N5Sc3Y2 [C2/m] was studied in WC (remark: doubtful: it includes the strain energy of another functional's geometry), where its formation energy equals -2.18 eV per atom.

Within PBEsol, hcp Au [P63/mmc] (remark: without LO-TO splitting) is found to have a highest zone-center phonon of 149 cm⁻¹.

Within HSEsol, a sheet of germanium selenide is found to have an electron affinity of 4.15 eV.

LaLuO3 [P3m1] was studied in PBE (remark: doubtful), where its hole mass (harmonic mean over directions) equals 2.170 m_e.

Within PBE, Li2TaOsSe6 [R3] is found to have a density of states at the Fermi level of 0.715 states/eV per atom.

Within PBEsol, KLiH2O2 [P-4m2] is found to have a lattice constant a of 4.680 Å, a lattice constant c of 3.085 Å, a density of 1.967 g/cm³ and a mean distance to the nearest neighbour of 1.484 Å.

Within r2SCAN, holmium diboride [P6/mmm] (-2% (0001) biaxial strain) is found to have a mean Fermi velocity of 5.646 10⁵ m/s, a largest spin moment on one atom of 3.963 μB, an energy relative to the unstrained cell of 12.48 meV/atom and a mean in-plane stress, positive in tension of -8.487 GPa.

Al5CoW2 [P4/mmm] was studied in AM05, where its volume equals 14.2 Å³ per atom.

Hf3ZrO8 [Pmm2] (+2.25% biaxial strain in the (100) plane, other dimensions held) was studied in WC, where its hole mass (harmonic mean over directions) equals 1.226 m_e.

A sheet of Br2CoCrS2 (biaxial in-plane strain ε = +1%) was studied in revPBE (remark: doubtful), where its density of states within about 0.2 eV of the Fermi level equals 0.204 states/eV per atom and its spin polarisation near the Fermi level equals 43.97 %.

Au2BiSbTe4 [Cc] was studied in PBEsol (remark: doubtful: it includes the strain energy of another functional's geometry), where its formation energy equals -0.04 eV per atom.

Within PBE, BST50 [P4/mmm] is found to have an electron effective mass of 0.60 electron masses.

Within PET-MAD-S 1.6 (machine-learned potential), CdMg3 [P6_3/mmc] is found to have a volume of 21.4 Å³ per atom.

Within LDA, LiMg2Mn3O8 [R3m] (at 15 gigapascals) is found to have a magnetic moment of 0.57 μB per atom.

Within PBEsol, AlGaP2 [P3m1] is found to have a volume of 20.2 Å³ per atom.

wurtzite CdSe [P63mc] (+3% uniaxial strain along [0001]) was studied in PBE (remark: without LO-TO splitting), where its highest zone-center phonon equals 166 cm⁻¹.

Within PET-OMAD-S+D3(BJ) (machine-learned potential), AsIn5P4 [I-4] (at 2 gigapascals) is found to have a volume of 24.5 Å³ per atom.

barium tritelluride [P-42_1m] (uniaxially strained by +2.4% along [100], zero transverse strain) was studied in PET-OMat-S (machine-learned potential), where its lowest optical phonon at the zone centre (negative if imaginary) equals 15.10 cm⁻¹.

Within PBE, Fe2Mn [P-3m1] (-0.75% (0001) biaxial strain) is found to have a theoretical band gap of 0.00 eV.

Within r2SCAN, lithium nitrate [R-3c] is found to have a theoretical smallest direct gap of 3.922 eV.

Within PBEsol+D3(BJ), Ga3InSb4 [P3m1] (-3% (0001) biaxial strain) is found to have a volume of 27.7 Å³ per atom.

Within MS2, Cd2SeTe [P-4m2] is found to have a formation energy of -0.48 eV per atom.

AsGaInN [Pm] was studied in PET-OMat-S (machine-learned potential), where its formation energy equals -0.03 eV per atom.

Ga2N3Sc [P6_3mc] was studied in LDA, where its electron effective mass equals 0.21 electron masses.

C2MoTaV [R3m] (+4.5% [1-100] uniaxial strain) was studied in PBE, where its volume equals 11.8 Å³ per atom.

Cd3Zn3P4 [P-43m] was studied in PBE, where its formation energy equals 0.08 eV per atom.

B2Co3Y [P6/mmm] was studied in r2SCAN, where its density of states within about 0.2 eV of the Fermi level equals 0.534 states/eV per atom.

Within rSCAN, BiS4SbSn [I-4m2] (remark: doubtful: it includes the strain energy of another functional's geometry) is found to have a formation energy of -0.26 eV per atom.

Within HSE06, bismuthinite (bismuth(III) sulfide) (+2.4% (001) biaxial strain) is found to have a theoretical smallest direct gap of 1.976 eV. In the lab, Bi2S3 (Pnma) shows a smallest direct gap of 1.7 eV (electrodeposited film).

Cd8SSe4Te3 [P3m1] was studied in rSCAN (remark: doubtful: it includes the strain energy of another functional's geometry), where its formation energy equals -0.65 eV per atom.

Within PBE, HfN5Nb2Ti2 [R3m] (-2% [0001] uniaxial strain) is found to have an energy relative to the unstrained cell of 4.803 meV/atom and a uniaxial stress, positive in tension of -6.999 GPa.

BiLiTe2 [R-3m] was studied in r2SCAN, where its formation energy equals -0.60 eV per atom.